Simulation summary

Compound  System  Method  Remark  Result
Mg-substituted polar orthorhombic HfO2 with Mg on 3.12% of cation sites and 1.56% of the O sites vacant to compensate it  uniform switching through the tetragonal structure, (001) film, ε_biax = 0%, one quasirandom Hf31MgO63 cell  r2SCAN+rVV10  the tetragonal structure is distorted  VTS per cation 33.16 Å³; calculated bandgap energy (at the transition state) 4.75 eV
Pca2_1 ZrO2:(Y,Ge) with 6.25% Y and 3.12% Ge on the cation sublattice and 1.56% charge-compensating V_O on the O sublattice  relaxed lattice parameters and positions (zero stress), one Zr29Y2GeO63 SQS, no configurational averaging  HSE06  not checked against measurements  calculated bandgap energy (counting any defect levels) 5.21 eV